DFT results

r2SCAN+rVV10 predicts that the reaction Hf(NMe2)4 → Hf(NMe2)3* + NMe2* (dissociative adsorption) on bare amorphous HfO2 (1.19 nm² cell) (remark: one patch of a glass that a learned potential made; the saddle covers only a later part of the step; the saddle may be that of another motion; so low a frequency is only rough) has a lower bound on the imaginary frequency of the transition state of 40 cm⁻¹.
r2SCAN+rVV10 gives the reaction Si2H6(g) + H* → SiH3* + SiH4(g) (exchange with a surface group; the molecule's Si atom gives one of its own H atoms to the leaving group, and takes the surface's) at a surface Si atom on H-passivated Si(110) (1.25 nm² cell) a lower bound on the imaginary frequency of the transition state of 77 cm⁻¹.